crystal; case; functional; remark; Ga-F distance at the transition state (a bond that the reaction forms) [Å]; N-H distance at the transition state (a bond that the reaction forms) [Å]; scissile F–H bond length in the transition structure [Å]; N···Ga distance in the TS, shorter of the two bonds that break [Å]; transition-state N-Ga bond length, longer of the two bonds broken [Å]
(101̄0) face of GaN with one F adsorbed on each topmost Ga site and one H on each topmost N site; "etch step *Ga + *NH2 + HF(g) → *Ga-F + NH3(g) (HF turning NH2 into NH3; once the site has reacted with 1 HF), A_cell = 0.99 nm²"; r2SCAN+rVV10; the saddle covers only a later part of the step; 2.85; 1.67; 0.97; 1.98; 3.43